Calculated properties

formula	space group	case	experiment	theory	remark	mean electron mass [m_e]
CdS2Zn	#115	at 2 GPa	-	PBEsol+D3(BJ)+SOC	-	0.14
rutile tin dioxide	-	(001) plane strained biaxially by +1.5%	unstrained SnO2 (rutile, P42/mnm): electron mass = 0.24 m_e	GGA-PBEsol	-	0.17
NaSbF6	Fm-3m	+3% uniaxial strain along [111]	-	DFT-LDA	-	0.83
tetragonal PbTiO3	P4mm	-1% biaxial strain in the (001) plane	-	r2SCAN meta-GGA	doubtful	0.95
Ca4OS3	#221	-	-	DFT-LDA	-	0.39
zinc oxide	#216	at 12 GPa	ZnO (hexagonal (C6v), P63mc) at ambient pressure: electron mass = 0.28 m_e (single crystal)	revPBE+D3(BJ)	-	0.16
GeSi3	#156	(0001) plane strained biaxially by +1.6%	-	r2SCAN meta-GGA	-	0.28
rorisite (CaClF)	-	(001) plane strained biaxially by +1.5%	-	optB88-vdW	-	0.82
wurtzite aluminum phosphide	-	-	-	optB88-vdW	-	0.32
gallium arsenide	-	-	electron mass = 0.068 m_e (zincblende)	mBJ	-	0.08
Li8S3Te	#221	-	-	GGA-PBEsol	-	0.39
NaSe2Y	#166	-	-	rSCAN	-	0.50